Calculated properties

Hf₂SiGeO₈ in C222
functional: SCAN+rVV10
remark: doubtful
direction-averaged hole mass mh (harmonic mean): 4.505 m0

BeAl₂Te₃Se in P1
functional: DFT-PBEsol
remark: doubtful
direction-averaged hole mass mh (harmonic mean): 0.311 m0

SrGeF in R-3m
functional: DFT-r2SCAN
direction-averaged hole mass mh (harmonic mean): 0.867 m0

yttrium scandium indium nitride YSc₄InN₆ in P3m1
functional: DFT-PBEsol
direction-averaged hole mass mh (harmonic mean): 0.394 m0
Voigt–Reuss–Hill shear modulus: 131.9 GPa
Young's modulus (Voigt–Reuss–Hill average): 323.9 GPa
elastic stiffness c11: 391.9 GPa
elastic stiffness c12: 108.3 GPa

lithium sodium niobium oxide LiNaNb₂O₆ in Pmm2
functional: SG4
remark: doubtful
direction-averaged hole mass mh (harmonic mean): 1.781 m0

CaCdZnS3 in Cm
functional: DFT-r2SCAN
direction-averaged hole mass mh (harmonic mean): 0.712 m0

BaBi₂B₂O₇ in R32
functional: AM05
direction-averaged hole mass mh (harmonic mean): 1.385 m0

BaY₂S₂Se₂ in Cccm
functional: DFT-r2SCAN
direction-averaged hole mass mh (harmonic mean): 1.183 m0

Cd₂SnSe₃S in Cm
functional: DFT-PBEsol
direction-averaged hole mass mh (harmonic mean): 0.312 m0
Voigt–Reuss–Hill shear modulus: 12.79 GPa
Young's modulus (Voigt–Reuss–Hill average): 32.95 GPa
max. Γ phonon freq. (computed cell): 319.7 cm-1
ΔH_mix relative to Cd₂SnSe₄ (I4̄2m) and Cd₂SnS₄ (I4̄2m): 1.216 meV atom⁻¹
VRH Poisson's ratio: 0.288

CdAgRhH6 in F-43m
functional: DFT-PBEsol
direction-averaged hole mass mh (harmonic mean): 0.761 m0
Voigt–Reuss–Hill shear modulus: 4.61 GPa
Young's modulus (Voigt–Reuss–Hill average): 13.58 GPa
elastic stiffness c11: 100.1 GPa
elastic stiffness c12: 74.81 GPa

CuNbVO6 in P1
functional: DFT-PBEsol
remark: doubtful
direction-averaged hole mass mh (harmonic mean): 3.094 m0

mercury zinc sulfide Hg₂Zn₃S₅ in R3m
functional: mBJ
direction-averaged hole mass mh (harmonic mean): 0.622 m0

Fr₂AsOF₅ in I4mm
functional: DFT-PBEsol
remark: doubtful
direction-averaged hole mass mh (harmonic mean): 2.575 m0

KHSe in R3m
functional: DFT (LDA)
direction-averaged hole mass mh (harmonic mean): 0.653 m0
elastic stiffness c11: 31.24 GPa
elastic stiffness c12: 17.83 GPa
elastic stiffness c13: 12.61 GPa
elastic stiffness c33: 22.80 GPa

Ca4Mg4SnGe3 in I4mm
functional: SCAN+rVV10
remark: doubtful: the gap is so narrow that the bands may be inverted
direction-averaged hole mass mh (harmonic mean): 0.203 m0

francium scandium selenide FrScSe₂ in R3̄m
functional: DFT-r2SCAN
direction-averaged hole mass mh (harmonic mean): 0.435 m0

K2GeBr4 in C2/m
functional: rev-vdW-DF2
direction-averaged hole mass mh (harmonic mean): 1.189 m0
Voigt–Reuss–Hill shear modulus: 11.30 GPa
Young's modulus (Voigt–Reuss–Hill average): 28.57 GPa
VRH Poisson's ratio: 0.265
polycrystalline P-wave velocity: 3.180 km/s

CaZnBr2 in R-3m
functional: DFT-PBEsol
direction-averaged hole mass mh (harmonic mean): 1.132 m0
elastic stiffness c11: 20.19 GPa
elastic stiffness c12: 4.46 GPa
elastic stiffness c13: 1.19 GPa
elastic stiffness c33: 7.27 GPa

TiSn₂S₃Se₃ in P3m1
functional: vdW-DF-cx
remark: doubtful: the gap is so narrow that the bands may be inverted
direction-averaged hole mass mh (harmonic mean): 0.153 m0

Li₂CN₂ in I4/mmm
functional: AM05
direction-averaged hole mass mh (harmonic mean): 1.198 m0

NaLi₃Cl₂I₂ in C2
functional: r²SCAN+D3(BJ)
remark: doubtful
direction-averaged hole mass mh (harmonic mean): 4.842 m0

barium calcium selenide BaCa₃Se₄ in Pm3̄m
functional: DFT-r2SCAN
direction-averaged hole mass mh (harmonic mean): 0.459 m0
Voigt–Reuss–Hill shear modulus: 30.45 GPa
Young's modulus (Voigt–Reuss–Hill average): 75.19 GPa
max. Γ phonon freq. (computed cell): 190.1 cm-1
ΔH_mix relative to BaSe (Fm3̄m) and CaSe (Fm3̄m): 96.55 meV atom⁻¹
VRH Poisson's ratio: 0.235

RbKMgGeO4 in I-4
functional: DFT-PBEsol
direction-averaged hole mass mh (harmonic mean): 2.738 m0
Voigt–Reuss–Hill shear modulus: 20.52 GPa
Young's modulus (Voigt–Reuss–Hill average): 55.00 GPa
elastic stiffness c11: 120.3 GPa
elastic stiffness c12: 28.16 GPa
elastic stiffness c13: 49.14 GPa

beryllium zinc oxide BeZn₃O₄ in P4̄m2
functional: DFT-PBEsol
direction-averaged hole mass mh (harmonic mean): 0.615 m0
Voigt–Reuss–Hill shear modulus: 54.08 GPa
Young's modulus (Voigt–Reuss–Hill average): 145.6 GPa
elastic stiffness c11: 239.1 GPa
elastic stiffness c12: 79.72 GPa

ZrTiPdPtSi₂ in I2₁2₁2₁
functional: DFT-r2SCAN
direction-averaged hole mass mh (harmonic mean): 0.640 m0
max. Γ phonon freq. (computed cell): 346.4 cm-1
ΔH_mix relative to ZrTiPt₂Si₂ (P4̄m2) and ZrTiPd₂Si₂ (P4̄m2): 0.636 meV atom⁻¹

GeHf₂C₃ in P3m1
functional: DFT (LDA)
direction-averaged hole mass mh (harmonic mean): 1.423 m0

NaAcPb₂Se₃S in Immm
functional: DFT-PBEsol
direction-averaged hole mass mh (harmonic mean): 0.124 m0
Voigt–Reuss–Hill shear modulus: 25.27 GPa
Young's modulus (Voigt–Reuss–Hill average): 64.89 GPa
max. Γ phonon freq. (computed cell): 188.7 cm-1
ΔH_mix relative to NaAcPb₂S₄ (I4/mmm) and NaAcPb₂Se₄ (I4/mmm): 1.261 meV atom⁻¹
VRH Poisson's ratio: 0.284

sodium mercury telluride Na₂HgTe in Fm3̄m
functional: DFT (LDA)
direction-averaged hole mass mh (harmonic mean): 0.184 m0

Al₂NP in P3m1
functional: HSEsol
remark: doubtful: the gap is so narrow that the bands may be inverted
direction-averaged hole mass mh (harmonic mean): 0.394 m0

Cd₂BiSbO₆ in R3̄
functional: DFT-r2SCAN
direction-averaged hole mass mh (harmonic mean): 1.025 m0

LiTiNO in Pmmn
functional: OFR2
direction-averaged hole mass mh (harmonic mean): 0.369 m0

SrGaPO in P3m1
functional: TM
direction-averaged hole mass mh (harmonic mean): 0.270 m0